DFT results

Calculations on S2Ti (space group I4_1/amd) with r²SCAN+rVV10 yield a calculated energy of the lowest unoccupied state relative to the highest occupied state of 0.000 eV.
With r²SCAN+D3(BJ), we obtain for Rh_Te in InSiTe3 (space group P-31m) (with 16.7% rhodium) a calculated energy of the lowest unoccupied state relative to the highest occupied state of 0.000 eV.
Calculations on Ta_Cu in stannite Cu2HgSe4Sn (space group I-42m) (1 out of 8) with HSE06 yield a calculated energy of the lowest unoccupied state relative to the highest occupied state of 0.000 eV.
Calculations on V_I^0 (site 2 of 2) in AgI (space group P6_3mc) (32-site supercell) with HSE06+D3(BJ) yield a calculated energy of the lowest unoccupied state relative to the highest occupied state of 0.000 eV.
Calculations on As substituting for Te (next to 1 Cd, 3 Pb and 2 Sn) in Pb2CdSnTe4 (space group P2/m) (4.17% As) with LDA yield a calculated energy of the lowest unoccupied state relative to the highest occupied state of 0.000 eV.
Calculations on Sn_In in AgInS2 (space group R3m) (with 25% tin) with r²SCAN-L yield a calculated energy of the lowest unoccupied state relative to the highest occupied state of 0.000 eV.
Calculations on a neutral O vacancy (4-fold site) in HfVO4 (space group P2/c) (24-atom cell) with SCAN0 yield a calculated energy of the lowest unoccupied state relative to the highest occupied state of 1.833 eV, a net spin magnetic moment per cell of 4 μB and a max. atomic spin moment ms of 1.643 μB.
Calculations on C_N (next to 2 Ge and 2 Si) in Ge2N8Si3Sn (space group Imm2) (1 out of 16) with RS-DDH yield a calculated energy of the lowest unoccupied state relative to the highest occupied state of 0.000 eV.
With optPBE-vdW, we obtain for V_In^0 (site 3 of 5) in As2Ga2In5P5 (space group Imm2) (28-site supercell) a calculated energy of the lowest unoccupied state relative to the highest occupied state of 0.000 eV.
With r2SCAN, we obtain for Cl_S in GaPSSe3 (space group P1) (1 out of 6) a calculated energy of the lowest unoccupied state relative to the highest occupied state of 0.696 eV.
With HSE06, we obtain for Sb substituting for Sn in AgBiSnS4 (space group Imma) (1 in 4) a calculated energy of the lowest unoccupied state relative to the highest occupied state of 0.000 eV.
With LDA (VWN), we obtain for PbSe2Sn (space group R-3m) (remark: doubtful: the k-points may have missed a band edge, or a crossing of bands) a calculated energy of the lowest unoccupied state relative to the highest occupied state of 0.148 eV.